Simulation summary

Crystal	Symmetry	Functional	Theoretical smallest direct gap [eV]
HgInAlTe₄	I4̄	PBEsol	0.756